Computed values

| Formula | System | Theory | Remark | Bond dissociation energy at 0 K [eV] |
|---|---|---|---|---|
| the gas-phase dissociation ZnEt2(NH3) → ZnEt(NH3) + C2H5 | - | B2GP-PLYP-D3(BJ)//ωB97X-D3(BJ) | not checked against measurements | 2.83 |
| the gas-phase dissociation Ru(PhEt)(dmbd) → Ru(PhEt) + dmbd | PhEt: ethylbenzene, dmbd: 2,3-dimethylbutadiene | B2GP-PLYP-D3(BJ)//ωB97X-D3(BJ) | not checked against measurements | 4.15 |
| gas-phase dissociation Ru(acac)2(CO) → Ru(acac)2 + CO | acac: acetylacetonato | B2GP-PLYP-D3(BJ)//ωB97X-D3(BJ) | not checked against measurements | 1.98 |
| gas-phase BHCl fragmenting into BH and atomic chlorine | - | B2GP-PLYP-D3(BJ)//ωB97X-D3(BJ) | not checked against measurements | 4.50 |